At the r²SCAN+rVV10 level, Ac2HgO2 (space group I4/mmm) shows a plasma frequency of 3.42 eV, a rms Fermi velocity of 4.75 ×10⁵ m/s, a resistivity times mean free path of 24.0 ×10⁻¹⁶ Ω m², a lowest plasma frequency of 2.16 eV, a highest plasma frequency of 3.90 eV and a resistivity times mean free path along best axis of 19.0 ×10⁻¹⁶ Ω m².
At the r²SCAN level, Pt₂IrRh₂Ni₂ (space group C2/m, No. 12) shows a plasma frequency of 4.41 eV, a rms Fermi velocity of 2.85 ×10⁵ m/s, a resistivity times mean free path of 8.25 ×10⁻¹⁶ Ω m², a lowest plasma frequency of 3.84 eV, a highest plasma frequency of 4.71 eV and a resistivity times mean free path along best axis of 7.24 ×10⁻¹⁶ Ω m².
At the r²SCAN level, GaIrNiMn (space group I-4m2, No. 119) shows a plasma frequency of 2.88 eV, a rms Fermi velocity of 4.68 ×10⁵ m/s, a resistivity times mean free path of 29.6 ×10⁻¹⁶ Ω m², a lowest plasma frequency of 2.50 eV, a highest plasma frequency of 3.53 eV and a resistivity times mean free path along best axis of 22.2 ×10⁻¹⁶ Ω m².
At the r²SCAN level, Zr5Sb3S (space group P63/mcm) shows a plasma frequency of 2.86 eV, a rms Fermi velocity of 3.68 ×10⁵ m/s, a resistivity times mean free path of 24.1 ×10⁻¹⁶ Ω m², a lowest plasma frequency of 2.42 eV, a highest plasma frequency of 3.57 eV and a resistivity times mean free path along best axis of 15.9 ×10⁻¹⁶ Ω m².
According to r²SCAN, SnPdTb (space group Pnma, No. 62) has a plasma frequency of 3.73 eV, a rms Fermi velocity of 5.12 ×10⁵ m/s, a resistivity times mean free path of 19.1 ×10⁻¹⁶ Ω m², a lowest plasma frequency of 3.43 eV, a highest plasma frequency of 4.23 eV and a resistivity times mean free path along best axis of 14.4 ×10⁻¹⁶ Ω m².
At the r²SCAN level, AgCuY₂ (space group Fm-3m, No. 225) shows a plasma frequency of 4.98 eV, a rms Fermi velocity of 6.26 ×10⁵ m/s and a resistivity times mean free path of 12.7 ×10⁻¹⁶ Ω m².
According to r²SCAN, Pt₂NiLa₄ (space group C2/m, No. 12) has a plasma frequency of 2.95 eV, a rms Fermi velocity of 3.79 ×10⁵ m/s, a resistivity times mean free path of 22.6 ×10⁻¹⁶ Ω m², a lowest plasma frequency of 2.53 eV, a highest plasma frequency of 3.29 eV and a resistivity times mean free path along best axis of 17.6 ×10⁻¹⁶ Ω m².
At the r²SCAN level, ZnPt₁₂Mg₃ (space group P4/mmm, No. 123) shows a plasma frequency of 5.78 eV, a rms Fermi velocity of 4.48 ×10⁵ m/s, a resistivity times mean free path of 7.53 ×10⁻¹⁶ Ω m², a lowest plasma frequency of 5.38 eV, a highest plasma frequency of 5.97 eV and a resistivity times mean free path along best axis of 7.08 ×10⁻¹⁶ Ω m².
According to r²SCAN, Th3P4-type U₃As₄ has a plasma frequency of 1.00 eV, a rms Fermi velocity of 1.46 ×10⁵ m/s, a resistivity times mean free path of 74.8 ×10⁻¹⁶ Ω m² and a spin polarisation of current of 100 %.
According to r²SCAN, Fe₂CaPN (space group Cmcm, No. 63) has a plasma frequency of 0.73 eV, a rms Fermi velocity of 1.91 ×10⁵ m/s, a resistivity times mean free path of 206 ×10⁻¹⁶ Ω m², a lowest plasma frequency of 0.51 eV, a highest plasma frequency of 0.95 eV and a resistivity times mean free path along best axis of 144 ×10⁻¹⁶ Ω m².
At the r²SCAN level, NiAs-type CrSb shows a plasma frequency of 2.87 eV, a rms Fermi velocity of 3.70 ×10⁵ m/s, a resistivity times mean free path of 29.1 ×10⁻¹⁶ Ω m², a lowest plasma frequency of 2.84 eV, a highest plasma frequency of 2.93 eV and a resistivity times mean free path along best axis of 24.2 ×10⁻¹⁶ Ω m².
At the r²SCAN level, Al₇Cr (space group Fm-3m, No. 225) shows a plasma frequency of 6.49 eV, a rms Fermi velocity of 8.24 ×10⁵ m/s, a resistivity times mean free path of 10.3 ×10⁻¹⁶ Ω m² and a spin polarisation of current of -3 %.
At the r²SCAN+rVV10 level, Bi₂In₆Ag (space group P2₁/c, No. 14) shows a plasma frequency of 4.91 eV, a rms Fermi velocity of 7.44 ×10⁵ m/s, a resistivity times mean free path of 16.2 ×10⁻¹⁶ Ω m², a lowest plasma frequency of 4.41 eV, a highest plasma frequency of 5.17 eV and a resistivity times mean free path along best axis of 15.1 ×10⁻¹⁶ Ω m².
At the r²SCAN level, Ca5Ni2Sb (space group I4/mcm) shows a plasma frequency of 2.13 eV, a rms Fermi velocity of 3.04 ×10⁵ m/s, a resistivity times mean free path of 34.9 ×10⁻¹⁶ Ω m², a lowest plasma frequency of 1.26 eV, a highest plasma frequency of 2.46 eV and a resistivity times mean free path along best axis of 27.0 ×10⁻¹⁶ Ω m².
According to r²SCAN, bilayer perovskite Rh₂Sr₃O₇ has a plasma frequency of 1.37 eV, a rms Fermi velocity of 1.61 ×10⁵ m/s, a resistivity times mean free path of 47.4 ×10⁻¹⁶ Ω m², a lowest plasma frequency of 0.27 eV, a highest plasma frequency of 1.67 eV and a resistivity times mean free path along best axis of 32.1 ×10⁻¹⁶ Ω m².
At the r²SCAN level, L12 GaPt₃ shows a plasma frequency of 4.13 eV, a rms Fermi velocity of 3.75 ×10⁵ m/s and a resistivity times mean free path of 11.3 ×10⁻¹⁶ Ω m².